First-principles data

According to DFT-r2SCAN, a disordered solid solution of Ga<sub>0.636</sub>Al<sub>0.364</sub>As (F-43m) has a mean Ga–As NN distance of 2.46 Å and a mean Al–As NN distance of 2.46 Å.
According to DFT-r2SCAN, a disordered solid solution of Ta<sub>0.5</sub>Hf<sub>0.5</sub>B<sub>2</sub> (P6/mmm) has a mean Ta–B NN distance of 2.46 Å and a mean Hf–B NN distance of 2.47 Å.
According to DFT-r2SCAN, a random alloy of Hf0.875V0.125O2 (P21/c) has a mean Hf–O NN distance of 2.14 Å and a mean V–O NN distance of 2.07 Å.
At the r2SCAN+U level, a disordered solid solution of ZnVCrO<sub>4</sub> (I4<sub>1</sub>/a) shows a mean V–O NN distance of 2.02 Å and a mean Cr–O NN distance of 2.00 Å.
At the r2SCAN+U level, a disordered solid solution of MgV<sub>0.75</sub>Al<sub>1.25</sub>O<sub>4</sub> (I4<sub>1</sub>/amd) shows a mean V–O NN distance of 2.02 Å and a mean Al–O NN distance of 1.92 Å.
At the DFT-r2SCAN level, a disordered solid solution of CoGa<sub>0.5</sub>Zr<sub>0.5</sub> (Pm-3m) shows a mean Co–Ga NN distance of 2.60 Å and a mean Co–Zr NN distance of 2.67 Å.
According to DFT-r2SCAN, a disordered solid solution of Zn<sub>0.5</sub>Mg<sub>0.5</sub>TiO<sub>3</sub> (R-3) has a mean Zn–O NN distance of 2.12 Å and a mean Mg–O NN distance of 2.10 Å.
According to DFT-r2SCAN, a disordered solid solution of CaRu<sub>0.5</sub>Rh<sub>0.5</sub>O<sub>3</sub> (Pnma) has a mean Ru–O NN distance of 1.97 Å and a mean Rh–O NN distance of 2.03 Å.
At the DFT-r2SCAN level, a disordered solid solution of AgAlS<sub>0.75</sub>Se<sub>1.25</sub> (I-42d) shows a mean Ag–S NN distance of 2.57 Å, a mean Ag–Se NN distance of 2.67 Å, a mean Al–S NN distance of 2.27 Å and a mean Al–Se NN distance of 2.39 Å.
According to r2SCAN+U, a random alloy of Sr2Mo0.5Ru0.5O4 (Immm) (remark: One of its two starts of the spins gave no result, and may have been far lower, so its energies are only upper limits) has a mean Mo–O NN distance of 1.99 Å and a mean Ru–O NN distance of 2.00 Å.
At the DFT-r2SCAN level, a random alloy of Sc0.75V0.25N (Fm-3m) shows a mean Sc–N NN distance of 2.22 Å and a mean V–N NN distance of 2.17 Å.
At the DFT-r2SCAN level, a disordered solid solution of SnO<sub>1.881</sub>S<sub>0.119</sub> (P4<sub>2</sub>/mnm) shows a mean Sn–O NN distance of 2.08 Å and a mean Sn–S NN distance of 2.37 Å.